{"compound": "Sr24Nb15O64P", "space_group": "R3m", "method": "r2SCAN", "E_f [eV atom⁻¹]": -3.14}
{"compound": "Zn3RhBa", "space_group": "Imma", "method": "r²SCAN+rVV10", "E_f [eV atom⁻¹]": -0.37}